Q: What does r²SCAN with HSE06 band edges give for the amorphous HfO$_2$/largely disordered TiTl interface, with 4.5 interfacial O atoms per nm² (remark: a learned potential made the glass; doubtful)?
A: The φ$_{Bp}$ is 4.154 eV.

Q: What does r²SCAN with hybrid band edges give for amorphous Mg$_2$Nb$_2$O$_7$/4H-SiC (remark: a learned potential made the glass)?
A: The E$_v$(semiconductor) - E$_v$(insulator) is 2.581 eV.

Task: estimate the r²SCAN with HSE06 band edges result for the amorphous ZrO$_2$/Bi$_3$Zr interface (remark: a learned potential made the glass; doubtful).
Answer: φ$_{Bp}$ 4.008 eV

Task: estimate the r²SCAN with HSE06 band edges result for the amorphous SiO$_2$/Mo$_3$W interface (remark: a learned potential made the glass; doubtful).
Answer: φ$_{Bp}$ 5.275 eV

Q: What does r²SCAN with hybrid band edges give for amorphous Zr$_{0.7}$Ta$_{0.3}$O$_{2.15}$/4H-SiC (remark: a learned potential made the glass)?
A: The E$_v$(semiconductor) - E$_v$(insulator) is 2.007 eV.

Q: What does r²SCAN with HSE06 band edges give for the amorphous HfO$_2$/Ti$_3$Al interface (remark: a learned potential made the glass; doubtful)?
A: The φ$_{Bp}$ is 4.349 eV.

Task: estimate the r²SCAN with HSE06 band edges result for crystalline RhW on amorphous Al2O3 with 2 O/nm² between them (remark: a learned potential made the glass; doubtful).
Answer: φ$_{Bp}$ 3.927 eV

Q: What does r²SCAN with HSE06 band edges give for NbTa on amorphous HfSiO4 (remark: a learned potential made the glass; doubtful)?
A: The φ$_{Bp}$ is 4.652 eV.

Task: estimate the r²SCAN with hybrid band edges result for amorphous Nb0.6Dy0.4O2.1 on 4H-SiC (remark: a learned potential made the glass; 4f levels left out).
Answer: E$_v$(semiconductor) - E$_v$(insulator) 2.362 eV

Task: estimate the r²SCAN with HSE06 band edges result for the amorphous SiO$_2$/CaNb interface (remark: a learned potential made the glass; doubtful).
Answer: φ$_{Bp}$ 6.251 eV

Task: estimate the r²SCAN with hybrid band edges result for amorphous Y$_{0.7}$Hf$_{0.3}$O$_{1.65}$/GaN (remark: a learned potential made the glass).
Answer: E$_v$(semiconductor) - E$_v$(insulator) 1.091 eV

Q: What does r²SCAN with HSE06 band edges give for the amorphous SiO$_2$/AgIr interface (remark: a learned potential made the glass; doubtful)?
A: The φ$_{Bp}$ is 5.243 eV.

Q: What does r²SCAN with hybrid band edges give for amorphous Ho$_{0.9}$Si$_{0.1}$O$_{1.55}$/GaN (remark: a learned potential made the glass; 4f levels left out)?
A: The E$_v$(semiconductor) - E$_v$(insulator) is 0.992 eV.

Task: estimate the r²SCAN with HSE06 band edges result for the amorphous HfO$_2$/largely disordered HfPb interface (remark: a learned potential made the glass; doubtful).
Answer: φ$_{Bp}$ 4.361 eV

Task: estimate the r²SCAN with hybrid band edges result for amorphous Ta$_{0.9}$Sc$_{0.1}$O$_{2.4}$/GaN (remark: a learned potential made the glass).
Answer: E$_v$(semiconductor) - E$_v$(insulator) 1.161 eV

Q: What does r²SCAN with hybrid band edges give for amorphous Hf$_{0.8}$Al$_{0.2}$O$_{1.63}$N$_{0.18}$/4H-SiC (remark: a learned potential made the glass)?
A: The E$_v$(semiconductor) - E$_v$(insulator) is 1.553 eV.

Q: What does r²SCAN with HSE06 band edges give for Hf3Ta on amorphous ZrO2 (remark: a learned potential made the glass; doubtful)?
A: The φ$_{Bp}$ is 4.226 eV.

Task: estimate the r²SCAN with hybrid band edges result for amorphous HfTiO$_4$/GaN (remark: a learned potential made the glass).
Answer: E$_v$(semiconductor) - E$_v$(insulator) 0.825 eV

Q: What does r²SCAN with HSE06 band edges give for the amorphous HfO$_2$/W interface (remark: a learned potential made the glass; doubtful)?
A: The φ$_{Bp}$ is 3.967 eV.

Q: What does r²SCAN with hybrid band edges give for amorphous La0.7Sr0.3O1.35 on GaN (remark: a learned potential made the glass)?
A: The E$_v$(semiconductor) - E$_v$(insulator) is 0.038 eV.

Q: What does r²SCAN with HSE06 band edges give for crystalline W3HfC4 on amorphous ZrO2 with 7 O/nm² between them (remark: a learned potential made the glass; doubtful)?
A: The φ$_{Bp}$ is 3.84 eV.

Task: estimate the r²SCAN with HSE06 band edges result for crystalline Ta3HfN4 on amorphous HfO2 with 7 O/nm² between them (remark: a learned potential made the glass; doubtful).
Answer: φ$_{Bp}$ 3.178 eV

Task: estimate the r²SCAN with HSE06 band edges result for the amorphous Al$_2$O$_3$/crystalline PtTa interface, with 4.5 interfacial O atoms per nm² (remark: a learned potential made the glass; doubtful).
Answer: φ$_{Bp}$ 3.836 eV

Q: What does r²SCAN with HSE06 band edges give for the amorphous HfO$_2$/crystalline Cr$_3$Mg interface, with 7 interfacial O atoms per nm² (remark: a learned potential made the glass; doubtful)?
A: The φ$_{Bp}$ is 4.154 eV.